compound; symmetry; functional; result
VRuRh; P63/mmc; DFT-r2SCAN; "color coordinate L* 87; CIELAB a* 1; CIELAB b* -1; C* 1"
rhodium iridium selenide Rh2IrSe6; C2/m, No. 12; DFT-r2SCAN; "4d-projected local density of states at the Fermi level per eV per rhodium atom 0.22; 5d-projected local density of states at the Fermi level per eV per iridium atom 0.23; 4p-projected local density of states at the Fermi level per eV per selenium atom 0.16"